First-principles data

r2SCAN+SOC predicts that C18H12Br2S4 [P2_1/c, No. 14] has a magnitude of the valence-band spin splitting of 0.00 meV, a k-linear spin-splitting coefficient of the valence band of 0.00 eV Å, a spin splitting of the conduction band of 0.00 meV and a spin-splitting coefficient α_CB of 0.00 eV Å.
r2SCAN+SOC gives BeSeO3 [Pbca] a magnitude of the valence-band spin splitting of 0.00 meV, a k-linear spin-splitting coefficient of the valence band of 0.00 eV Å, a spin splitting of the conduction band of 0.00 meV and a spin-splitting coefficient α_CB of 0.00 eV Å.
r2SCAN+SOC predicts that KLiZnH4 [P63] has a magnitude of the valence-band spin splitting of 12 meV and a spin splitting of the conduction band of 1 meV.
r2SCAN+SOC predicts that Bi1 Cd1 Cl6 In1 [P-31c, No. 163] has a magnitude of the valence-band spin splitting of 0.00 meV, a k-linear spin-splitting coefficient of the valence band of 0.00 eV Å, a spin splitting of the conduction band of 0.00 meV and a spin-splitting coefficient α_CB of 0.00 eV Å.
r2SCAN+SOC gives Cl4 Ir1 Na1 [C2/m, No. 12] a magnitude of the valence-band spin splitting of 0.00 meV, a k-linear spin-splitting coefficient of the valence band of 0.00 eV Å, a spin splitting of the conduction band of 0.00 meV and a spin-splitting coefficient α_CB of 0.00 eV Å.
r2SCAN+SOC gives C6H20Cl2N4O4S [C2/c] a magnitude of the valence-band spin splitting of 0.00 meV, a k-linear spin-splitting coefficient of the valence band of 0.00 eV Å, a spin splitting of the conduction band of 0.00 meV and a spin-splitting coefficient α_CB of 0.00 eV Å.
r2SCAN+SOC predicts that C11H16Cl3N5Pd [P-1, No. 2] has a magnitude of the valence-band spin splitting of 0.00 meV, a k-linear spin-splitting coefficient of the valence band of 0.00 eV Å, a spin splitting of the conduction band of 0.00 meV and a spin-splitting coefficient α_CB of 0.00 eV Å.
r2SCAN+SOC predicts that As4 O9 Y2 [P-1, No. 2] has a magnitude of the valence-band spin splitting of 0.00 meV, a k-linear spin-splitting coefficient of the valence band of 0.00 eV Å, a spin splitting of the conduction band of 0.00 meV and a spin-splitting coefficient α_CB of 0.00 eV Å.
r2SCAN+SOC predicts that Ge1 Rb1 S3 Tl2 [C2/m, No. 12] has a magnitude of the valence-band spin splitting of 0.00 meV, a k-linear spin-splitting coefficient of the valence band of 0.00 eV Å, a spin splitting of the conduction band of 0.00 meV and a spin-splitting coefficient α_CB of 0.00 eV Å.
r2SCAN+SOC predicts that As2 Cd1 Ce1 O8 [I-4m2, No. 119] has a magnitude of the valence-band spin splitting of 0.00 meV and a spin splitting of the conduction band of 25 meV.
r2SCAN+SOC predicts that C10H10Cl2N2Si [P-1, No. 2] has a magnitude of the valence-band spin splitting of 0.00 meV, a k-linear spin-splitting coefficient of the valence band of 0.00 eV Å, a spin splitting of the conduction band of 0.00 meV and a spin-splitting coefficient α_CB of 0.00 eV Å.
r2SCAN+SOC gives C14H16ClNO2 [P2_1, No. 4] a magnitude of the valence-band spin splitting of 0.00 meV and a spin splitting of the conduction band of 0.00 meV.
r2SCAN+SOC gives NaSiON [Pca21] a magnitude of the valence-band spin splitting of 0.00 meV and a spin splitting of the conduction band of 0.00 meV.
r2SCAN+SOC predicts that I4 Pt1 Tl2 [P4/mmm, No. 123] has a magnitude of the valence-band spin splitting of 0.00 meV, a k-linear spin-splitting coefficient of the valence band of 0.00 eV Å, a spin splitting of the conduction band of 0.00 meV and a spin-splitting coefficient α_CB of 0.00 eV Å.
r2SCAN+SOC predicts that Ca2MgBi2 [Ibam] has a magnitude of the valence-band spin splitting of 0.00 meV, a k-linear spin-splitting coefficient of the valence band of 0.00 eV Å, a spin splitting of the conduction band of 0.00 meV and a spin-splitting coefficient α_CB of 0.00 eV Å.
r2SCAN+SOC predicts that sodium trifluoroberyllate [C2/c, No. 15] has a magnitude of the valence-band spin splitting of 0.00 meV, a k-linear spin-splitting coefficient of the valence band of 0.00 eV Å, a spin splitting of the conduction band of 0.00 meV and a spin-splitting coefficient α_CB of 0.00 eV Å.
r2SCAN+SOC gives Br2 F4 Hf1 Rb2 [I4/mmm, No. 139] a magnitude of the valence-band spin splitting of 0.00 meV, a k-linear spin-splitting coefficient of the valence band of 0.00 eV Å, a spin splitting of the conduction band of 0.00 meV and a spin-splitting coefficient α_CB of 0.00 eV Å.
r2SCAN+SOC predicts that In1 S3 Sc1 Zn1 [Cmcm, No. 63] has a magnitude of the valence-band spin splitting of 0.00 meV, a k-linear spin-splitting coefficient of the valence band of 0.00 eV Å, a spin splitting of the conduction band of 0.00 meV and a spin-splitting coefficient α_CB of 0.00 eV Å.
r2SCAN+SOC gives Bi1 Cu1 P2 Se6 [R-3, No. 148] a magnitude of the valence-band spin splitting of 0.00 meV, a k-linear spin-splitting coefficient of the valence band of 0.00 eV Å, a spin splitting of the conduction band of 0.00 meV and a spin-splitting coefficient α_CB of 0.00 eV Å.
r2SCAN+SOC gives Ga2 S1 Se2 [Cc, No. 9] a magnitude of the valence-band spin splitting of 11 meV, a spin splitting of the conduction band of 0.00 meV and a spin-splitting coefficient α_CB of 0.10 eV Å.
r2SCAN+SOC predicts that Ag1 F6 Sb1 Se2 [C2/c, No. 15] has a magnitude of the valence-band spin splitting of 0.00 meV, a k-linear spin-splitting coefficient of the valence band of 0.00 eV Å, a spin splitting of the conduction band of 0.00 meV and a spin-splitting coefficient α_CB of 0.00 eV Å.
r2SCAN+SOC predicts that NaY(NH2)4 [Cc] has a magnitude of the valence-band spin splitting of 1 meV and a spin splitting of the conduction band of 0.00 meV.
r2SCAN+SOC gives Cd1 Cl6 In1 Sc1 [P312, No. 149] a magnitude of the valence-band spin splitting of 0.00 meV and a spin splitting of the conduction band of 0.00 meV.
r2SCAN+SOC gives As4 Ge2 Sr3 [P2_1/c, No. 14] a magnitude of the valence-band spin splitting of 0.00 meV, a k-linear spin-splitting coefficient of the valence band of 0.00 eV Å, a spin splitting of the conduction band of 0.00 meV and a spin-splitting coefficient α_CB of 0.00 eV Å.